| Compound | Symmetry | Theory | Result |
|---|---|---|---|
| monoclinic ordered Sc3AsTe0.5Se1.5 | #12 | r2SCAN | theoretical energy gap 0.00 eV |
| orthorhombic Ca3In2P4 (calcium indium phosphide) | #58 | r2SCAN | C11 71.1 GPa; C12 28.2 GPa; C13 36.2 GPa; C22 113 GPa; C23 37.9 GPa; C33 126 GPa |
| monoclinic Tl3MnPu2Se6 (thallium manganese plutonium selenide) | #12 | HSE06 | theoretical energy gap 0.00 eV |
| RhVSe4 | Cm | r2SCAN+rVV10 | B/G 1.86; longitudinal acoustic velocity 3.48 km/s; transverse sound velocity 1.94 km/s; Debye sound velocity v_D 2.16 km/s; Θ_D 237 K; minimum lattice thermal conductivity 0.55 W/(m K) |
| monoclinic YNi3Si2 (yttrium nickel silicide) | #12 | r2SCAN | volume 13.9 Å³ per atom |
| FrCm(SeO4)2 | P-3 | r2SCAN | largest spin magnetic moment in an atom-centered sphere 6.41 Bohr magnetons |
| tetragonal SrTiTaIr2 intermetallic | #119 | r2SCAN | real permittivity ε′ at 633 nm 4.4; imaginary part of the dielectric function at 633 nm 16 |
| cubic InIr4Se8 (indium iridium selenide) | #216 | r2SCAN | density of electronic states at ε_F 0.64 per eV per atom |
| triclinic C34H28CoN4O10 | #2 | r2SCAN+rVV10 | Co local moment 2.59 Bohr magnetons |
| hexagonal Zr5Ir3 intermetallic | #193 | r2SCAN | interband ε_2 at 3 eV 18; interband ε_2 at 5 eV 11 |
| BaCaPtGa | Amm2 | r2SCAN | R(450 nm) 47 %; R(550 nm) 50 %; R(633 nm) 49 %; R(650 nm) 47 % |
| monoclinic Ni2Rh6Zn intermetallic | #15 | r2SCAN | Ni local moment 0.95 Bohr magnetons |